According to r2SCAN molecular dynamics, a primary knock-on gallium atom in GaSb (F-43m) (E_recoil = 7.57 eV, single run, T = 0 K, N = 144 atoms, CN = 4 (Sb), PKA direction [0.27 -0.77 1], 48° off the PKA→Sb bond vector, impact parameter b = 1.1 Å to Ga 4.2 Å ahead) has a distance between the recoiling atom and its original site 5.19 fs into the recoil of 0.24 angstrom, a distance between the recoiling atom and its original site 7.68 fs into the recoil of 0.35 angstrom, a distance between the recoiling atom and its original site 12.78 fs into the recoil of 0.57 angstrom, a distance between the recoiling atom and its original site 18.13 fs into the recoil of 0.79 angstrom, a distance between the recoiling atom and its original site 26.81 fs into the recoil of 1.12 angstrom and a distance between the recoiling atom and its original site 39.38 fs into the recoil of 1.55 angstrom.
According to r2SCAN molecular dynamics, a primary knock-on hafnium atom in HfO2 (P2₁/c baddeleyite, a < b < c, β = 99°, CN = 7 (O), 192-atom box at 0 K, primary knock-on aimed ~3° off [-100], 46° from any bond direction, straight-line track 0.9 Å from the O atom lying 3.4 Å ahead, E_PKA = 46.9 eV, single trajectory) has a distance between the recoiling atom and its original site 9.21 fs into the recoil of 0.65 angstrom, a distance between the recoiling atom and its original site 12.42 fs into the recoil of 0.86 angstrom, a distance between the recoiling atom and its original site 19.13 fs into the recoil of 1.28 angstrom, a distance between the recoiling atom and its original site 28.17 fs into the recoil of 1.82 angstrom, a distance between the recoiling atom and its original site 40.76 fs into the recoil of 2.44 angstrom and a distance between the recoiling atom and its original site 61.93 fs into the recoil of 3.26 angstrom.
At the r2SCAN molecular dynamics level, a recoiling P atom in InP (F-43m) (bonded to 4 In, 144-atom cell at 0 K, kicked about 3° off [-1-1-1], 3° from pointing at a bonded neighbour, on a line that passes 0.1 Å from the In atom 2.5 Å ahead, one trajectory after a recoil of 17.2 eV) (remark: may be off, as a trajectory didn't conserve energy well) shows a distance between the recoiling atom and its original site 435.34 fs into the recoil of 2.64 angstrom, a distance between the recoiling atom and its original site 650.77 fs into the recoil of 1.19 angstrom and a distance between the recoiling atom and its original site 976.09 fs into the recoil of 0.67 angstrom.
According to r2SCAN molecular dynamics, a primary knock-on nitrogen atom in N2OSi2 (sinoite structure, axes c < b < a, PKA bonded to 3 Si, 200-atom supercell, 0 K, recoil about 3° off [100] and 59° from the nearest bond direction, impact parameter 1.1 Å to the O atom 2.5 Å ahead, single trajectory at 18.8 eV PKA energy) has a distance between the recoiling atom and its original site 2.8 fs into the recoil of 0.44 angstrom, a distance between the recoiling atom and its original site 3.5 fs into the recoil of 0.55 angstrom, a distance between the recoiling atom and its original site 5.65 fs into the recoil of 0.86 angstrom, a distance between the recoiling atom and its original site 7.96 fs into the recoil of 1.16 angstrom, a distance between the recoiling atom and its original site 12.26 fs into the recoil of 1.65 angstrom and a distance between the recoiling atom and its original site 17.54 fs into the recoil of 2.12 angstrom.
According to r2SCAN molecular dynamics, a primary knock-on arsenic atom in As2GaIn (CuAu-ordered zinc blende, struck atom bonded to 2 Ga and 2 In, 144-atom supercell at 0 K, kick about 3° off [1-1-1] and 66° off the nearest bond, aimed 2.3 Å wide of the As atom 3.7 Å ahead, single trajectory following a 10.9 eV recoil) has a distance between the recoiling atom and its original site 61.61 fs into the recoil of 2.71 angstrom, a distance between the recoiling atom and its original site 94.03 fs into the recoil of 3.47 angstrom, a distance between the recoiling atom and its original site 135.67 fs into the recoil of 4.08 angstrom, a distance between the recoiling atom and its original site 203.17 fs into the recoil of 4.54 angstrom, a distance between the recoiling atom and its original site 300.67 fs into the recoil of 5.20 angstrom and a distance between the recoiling atom and its original site 450.67 fs into the recoil of 5.98 angstrom.
According to r2SCAN molecular dynamics, a primary knock-on nitrogen atom in BN (h-BN structure, bonded to 3 B, 192-atom cell, 0 K, r2SCAN+rVV10 lattice parameters, PKA direction [0 -1 1 0.32] in four-index notation, 63° off-bond, 1.2 Å impact parameter on the B atom 2.6 Å ahead, individual trajectory, recoil energy 24.8 eV) has a distance between the recoiling atom and its original site 27.12 fs into the recoil of 2.71 angstrom, a distance between the recoiling atom and its original site 38.7 fs into the recoil of 3.08 angstrom, a distance between the recoiling atom and its original site 58.19 fs into the recoil of 3.57 angstrom, a distance between the recoiling atom and its original site 86.5 fs into the recoil of 3.91 angstrom and a distance between the recoiling atom and its original site 129.66 fs into the recoil of 3.72 angstrom.
According to r2SCAN molecular dynamics, a recoiling S atom in WS2 (2H polytype, bonded to 3 W, 150-atom cell at 0 K, at r2SCAN+rVV10's lattice, kicked along [-0.18 -0.82 1 0.12], 50° from pointing at a bonded neighbour, on a line that passes 0.8 Å from the W atom 3.9 Å ahead, one trajectory after a recoil of 11.9 eV) has a distance between the recoiling atom and its original site 3.98 fs into the recoil of 0.33 angstrom, a distance between the recoiling atom and its original site 5.36 fs into the recoil of 0.44 angstrom, a distance between the recoiling atom and its original site 8.24 fs into the recoil of 0.67 angstrom, a distance between the recoiling atom and its original site 13.16 fs into the recoil of 0.99 angstrom, a distance between the recoiling atom and its original site 19.18 fs into the recoil of 1.30 angstrom and a distance between the recoiling atom and its original site 26.4 fs into the recoil of 1.57 angstrom.